{"compound": "SiSn", "space_group": "Cm", "method": "PBE+SOC", "density of states within about 0.2 eV of the Fermi level [states/eV per atom]": 0.063}